According to SevenNet-0+D3(BJ) (machine-learned potential), rhombohedral ordered MgGe0.5Si0.5O3 [R3, rhombohedral] has an elastic stiffness constant C44 of 83.17 GPa, a νH of 0.265, a longitudinal wave speed cL in a polycrystal of 8.480 km s⁻¹, a polycrystalline transverse sound velocity of 4.795 km s⁻¹ and a Debye temperature ΘD from the average sound velocity of 753.1 K.
At the MACE-MPA-0 (machine-learned potential) level, tetragonal TiNiCuCd [P4mm, tetragonal] shows an elastic stiffness constant C44 of 51.17 GPa, a νH of 0.328, a longitudinal wave speed cL in a polycrystal of 4.480 km s⁻¹, a polycrystalline transverse sound velocity of 2.269 km s⁻¹ and a Debye temperature ΘD from the average sound velocity of 306.5 K.
At the MACE-MPA-0 (machine-learned potential) level, BaLaZn2Ge2 [P-6m2] shows an average volume per atom of 26 Å3/atom.
At the DFT-r2SCAN level, rhombohedral Sc4Al3N7 [R-3m, rhombohedral] (-4.5% biaxial strain in the (0001) plane) shows a lattice parameter a of 2.924 Å, a unit-cell parameter c of 52.99 Å, a volumetric mass density of 4.555 g/cm3, a nearest-neighbor distance averaged over all atoms of 2.080 Å, a shortest Al–neighbor distance in the first coordination shell of 2.033 Å and a longest Al bond length in the first coordination shell of 2.034 Å.